Formula  Space group  Functional  Result
PdF$_2$  Pbcn, #60  hybrid DFT (HSE06)  net magnetic moment μ 0.00 μ_B/atom
Os$_3$CoSi$_6$ (111)  P-4c2, #116  DFT (r2SCAN)  γ$_{surf}$ 1.80 J/m2